DFT results

crystal; space group; case; theory; result
Ti7In2Ga2B8; Pmn2_1; -; DFT-r2SCAN; volume per atom 12 Å^3/atom
TiV2C2; R-3m; -; DFT-r2SCAN; "rigidity modulus 139 GPa; modulus of elasticity in tension 349 GPa"
RbBa4Nb13O22; I4mm; -; DFT-r2SCAN; "rigidity modulus 91 GPa; modulus of elasticity in tension 229 GPa"
WZnGa2(112) surface; I4/mmm; slab: large; RPBE; E_ads(H) from RPBE -0.62 eV
bismuthinite (Bi2S3); Pnma; (100) surface; DFT-r2SCAN; specific surface energy 0.1 J/m2
KMg2BiTe; Pnma; -; HSE06+D3; "calculated smallest direct gap 1.67 eV; crystallographic density Dx 4.80 g/cm³"
Ti7WSnO; C222_1; -; DFT-r2SCAN; "largest site-resolved magnetic moment 0.39 μ_B; μ_0M_s 0.00 T; abs(P(EF)) 0.00 %; energy advantage of parallel spin alignment over the best alternative arrangement -4.6 meV per magnetic atom"
Cs3TiS3; P-1; -; DFT-r2SCAN; "crystallographic density Dx 3.61 g/cm³; energy relative to the most stable decomposition products -7 meV atom⁻¹; E_coh 3.75 eV per atom"
Ag2Hg2SiSe3S2; P1; -; DFT (LDA); enthalpy of formation -0.2 eV per atom
Zn6Ni23FeO30; Cm; -; r2SCAN+U; energy advantage of parallel spin alignment over the best alternative arrangement -81 meV per magnetic atom
CaIn(OH)S2; P-3m1; -; HSE06+D3; enthalpy of formation -1.5 eV per atom
HfCu2Si2; P4/nmm; -; DFT-r2SCAN; magnetization M 0.0 μB per atom